Computed values

At the HSE06-D3(BJ)//r²SCAN+rVV10 level, the reaction MoO2Cl2 → MoO2Cl2* (in which the surface's O-Si bond parts) at a full inhibitor layer of butanethiol (bound by BuSH → C4H9S* + H*; 0.7 per nm²) on dried amorphous SiO2, with strained, exposed Si and 1.4 free OH per nm² (1.45 nm² cell) (remark: not checked against measurements; an unconfirmed saddle; one patch of a glass that a learned potential made; the slab has a lower form) shows a transition-state energy (relative to the separated reactants) of -0.61 eV and an activation barrier (from the adsorbed state) of 0.20 eV.

According to optB88-vdW//r²SCAN+rVV10, the reaction O-H* + HfCl4 → O-HfCl3* + HCl at a full inhibitor layer of trimethoxy(phenyl)silane (bound by SiPh(OMe)3 + H* → SiC8H11O2* + CH4O; 2.5 per nm²) on amorphous HfO$_{2}$ film surface with an areal OH density of 6.7/nm² (in-plane cell area 1.19 nm²) (remark: not checked against measurements; an unconfirmed saddle; one patch of a glass that a learned potential made; other bonds change too) has a transition-state energy (relative to the separated reactants) of 0.36 eV, an activation barrier (from the adsorbed state) of 1.34 eV and a shift of the transition-state energy by the inhibitor (inhibited less uninhibited surface, each at its best site) of 1.85 eV.